Simulation summary

two-atom system of uncharged B and Zr in free space, lowest electronic state found, relative to the separated-atom limit by scalar-relativistic r²SCAN (remark: not checked against measurements) → interatomic potential energy U(r) at r = 0.125 Å 9355.2 eV, interatomic potential energy U(r) at r = 0.15 Å 6753.0 eV, interatomic potential energy U(r) at r = 0.2 Å 3930.2 eV, interatomic potential energy U(r) at r = 0.25 Å 2550.2 eV, interatomic potential energy U(r) at r = 0.3 Å 1736.4 eV, interatomic potential energy U(r) at r = 0.35 Å 1200.8 eV
two-atom system of uncharged Mo and Lu in free space, lowest electronic state found, relative to the separated-atom limit by scalar-relativistic ωB97M-V (remark: not checked against measurements) → interatomic potential energy U(r) at r = 0.8 Å 585.3 eV, interatomic potential energy U(r) at r = 0.9 Å 348.2 eV, interatomic potential energy U(r) at r = 1 Å 209.0 eV, interatomic potential energy U(r) at r = 1.1 Å 127.3 eV, interatomic potential energy U(r) at r = 1.2 Å 78.48 eV, interatomic potential energy U(r) at r = 1.3 Å 48.58 eV
two-atom system of uncharged Ar and Ru in free space, lowest electronic state found, relative to the separated-atom limit by scalar-relativistic r²SCAN (remark: not checked against measurements) → interatomic potential energy U(r) at r = 1.2 Å 47.79 eV, interatomic potential energy U(r) at r = 1.3 Å 31.71 eV, interatomic potential energy U(r) at r = 1.4 Å 21.23 eV, interatomic potential energy U(r) at r = 1.5 Å 14.29 eV, interatomic potential energy U(r) at r = 1.6 Å 9.441 eV, interatomic potential energy U(r) at r = 1.8 Å 4.116 eV
two-atom system of uncharged Ge and Pt in free space, lowest electronic state found, relative to the separated-atom limit by scalar-relativistic r²SCAN (remark: not checked against measurements; lacks spin-orbit coupling, which matters here) → interatomic potential energy U(r) at r = 1.6 Å 5.443 eV, interatomic potential energy U(r) at r = 1.8 Å -2.199 eV, interatomic potential energy U(r) at r = 2 Å -4.730 eV
two-atom system of uncharged Sc and Nb in free space, lowest electronic state found, relative to the separated-atom limit by scalar-relativistic MP2 (remark: not checked against measurements) → interatomic potential energy U(r) at r = 0.4 Å 2843.6 eV, interatomic potential energy U(r) at r = 0.45 Å 2033.0 eV, interatomic potential energy U(r) at r = 0.5 Å 1497.7 eV, interatomic potential energy U(r) at r = 0.6 Å 860.7 eV, interatomic potential energy U(r) at r = 0.7 Å 516.8 eV, interatomic potential energy U(r) at r = 0.8 Å 307.9 eV
two-atom system of uncharged P and Ca in free space, lowest electronic state found, relative to the separated-atom limit by scalar-relativistic PBE0 (remark: not checked against measurements) → interatomic potential energy U(r) at r = 1 Å 80.74 eV, interatomic potential energy U(r) at r = 1.1 Å 51.40 eV, interatomic potential energy U(r) at r = 1.2 Å 33.11 eV, interatomic potential energy U(r) at r = 1.3 Å 21.74 eV, interatomic potential energy U(r) at r = 1.4 Å 14.58 eV, interatomic potential energy U(r) at r = 1.5 Å 9.882 eV
two-atom system of uncharged Cr and Cu in free space, lowest electronic state found, relative to the separated-atom limit by scalar-relativistic CCSD(T) (remark: not checked against measurements) → interatomic potential energy U(r) at r = 1.5 Å 7.168 eV, interatomic potential energy U(r) at r = 1.8 Å 0.772 eV, interatomic potential energy U(r) at r = 2 Å -0.746 eV, interatomic potential energy U(r) at r = 2.2 Å -1.349 eV
two-atom system of uncharged Li and Cr in free space, lowest electronic state found, relative to the separated-atom limit by scalar-relativistic r²SCAN (remark: not checked against measurements) → interatomic potential energy U(r) at r = 0.7 Å 68.69 eV, interatomic potential energy U(r) at r = 0.8 Å 42.84 eV, interatomic potential energy U(r) at r = 0.9 Å 27.03 eV, interatomic potential energy U(r) at r = 1 Å 17.63 eV, interatomic potential energy U(r) at r = 1.1 Å 12.16 eV, interatomic potential energy U(r) at r = 1.2 Å 8.525 eV
two-atom system of uncharged Li and S in free space, lowest electronic state found, relative to the separated-atom limit by scalar-relativistic Hartree-Fock (remark: not checked against measurements) → interatomic potential energy U(r) at r = 0.25 Å 809.8 eV, interatomic potential energy U(r) at r = 0.3 Å 573.0 eV, interatomic potential energy U(r) at r = 0.35 Å 412.4 eV, interatomic potential energy U(r) at r = 0.4 Å 299.8 eV, interatomic potential energy U(r) at r = 0.45 Å 220.2 eV, interatomic potential energy U(r) at r = 0.5 Å 163.6 eV
two-atom system of uncharged He and V in free space, lowest electronic state found, relative to the separated-atom limit by scalar-relativistic r²SCAN (remark: not checked against measurements; r2SCAN's free V atom has a configuration that isn't the lowest in CCSD(T)) → interatomic potential energy U(r) at r = 0.45 Å 173.0 eV, interatomic potential energy U(r) at r = 0.5 Å 128.9 eV, interatomic potential energy U(r) at r = 0.6 Å 76.17 eV, interatomic potential energy U(r) at r = 0.7 Å 47.85 eV, interatomic potential energy U(r) at r = 0.8 Å 30.86 eV, interatomic potential energy U(r) at r = 0.9 Å 19.94 eV
an isolated pair of neutral Fe and Tc atoms, lowest electronic state found, relative to the separate atoms by scalar-relativistic LDA (remark: not checked against measurements) → interatomic potential energy U(r) at r = 2 Å -3.842 eV
two-atom system of uncharged Ba and Bi in free space, lowest electronic state found, relative to the separated-atom limit by scalar-relativistic LDA (remark: not checked against measurements; lacks spin-orbit coupling, which matters here) → interatomic potential energy U(r) at r = 2 Å 8.442 eV, interatomic potential energy U(r) at r = 2.2 Å 2.677 eV, interatomic potential energy U(r) at r = 2.4 Å -0.196 eV, interatomic potential energy U(r) at r = 2.6 Å -1.479 eV, interatomic potential energy U(r) at r = 2.8 Å -1.900 eV
two-atom system of uncharged In and Ta in free space, lowest electronic state found, relative to the separated-atom limit by scalar-relativistic ωB97M-V (remark: not checked against measurements; lacks spin-orbit coupling, which matters here) → interatomic potential energy U(r) at r = 1.1 Å 173.7 eV, interatomic potential energy U(r) at r = 1.2 Å 114.3 eV, interatomic potential energy U(r) at r = 1.3 Å 75.90 eV, interatomic potential energy U(r) at r = 1.4 Å 50.76 eV, interatomic potential energy U(r) at r = 1.5 Å 34.16 eV, interatomic potential energy U(r) at r = 1.6 Å 23.04 eV
two-atom system of uncharged V and Zr in free space, lowest electronic state found, relative to the separated-atom limit by scalar-relativistic Hartree-Fock (remark: not checked against measurements) → interatomic potential energy U(r) at r = 0.6 Å 889.8 eV, interatomic potential energy U(r) at r = 0.7 Å 527.6 eV, interatomic potential energy U(r) at r = 0.8 Å 310.9 eV, interatomic potential energy U(r) at r = 0.9 Å 186.2 eV, interatomic potential energy U(r) at r = 1 Å 116.2 eV, interatomic potential energy U(r) at r = 1.1 Å 73.03 eV
two-atom system of uncharged Be and Se in free space, lowest electronic state found, relative to the separated-atom limit by scalar-relativistic PBE0 (remark: not checked against measurements) → interatomic potential energy U(r) at r = 1.4 Å 1.785 eV, interatomic potential energy U(r) at r = 1.5 Å -0.506 eV, interatomic potential energy U(r) at r = 1.6 Å -1.883 eV
two-atom system of uncharged K and Tc in free space, lowest electronic state found, relative to the separated-atom limit by scalar-relativistic Hartree-Fock (remark: not checked against measurements) → interatomic potential energy U(r) at r = 1.2 Å 57.47 eV, interatomic potential energy U(r) at r = 1.3 Å 40.22 eV, interatomic potential energy U(r) at r = 1.4 Å 28.41 eV, interatomic potential energy U(r) at r = 1.5 Å 20.22 eV, interatomic potential energy U(r) at r = 1.6 Å 14.57 eV, interatomic potential energy U(r) at r = 1.8 Å 8.163 eV